Formula & Case & Method & Remark & Result \\
\hline
tetragonal germania & H interstitial, with the pure elements as reservoirs & HSE06 & not checked against measurements & defect formation energy with E$_{F}$ halfway between the VBM and CBM -0.37 eV; q minimizing the formation energy E$_{f}$(q) at E$_{F}$ = E$_{g}$/2 above the VBM 1 e; charge-state +1 formation energy (E$_{F}$ at the VB maximum) -2.27 eV \\
Sc-substituted m-phase Hf$_{0.5}$Zr$_{0.5}$O$_{2}$ (P21/c) with a Sc cation fraction of 6.25% and a compensating O-vacancy fraction of 1.56% & clamped to the polar phase's (111) plane at +2% biaxial strain, in its own lowest orientation, one quasi-random Hf15Zr15Sc2O63 cell & r2SCAN+rVV10 & - & Q$_{Bader}$(Sc), mean 2.11 e; Q$_{Bader}$(Hf), mean 2.71 e; Q$_{Bader}$(Zr), mean 2.68 e; Q$_{Bader}$(O), mean -1.35 e \\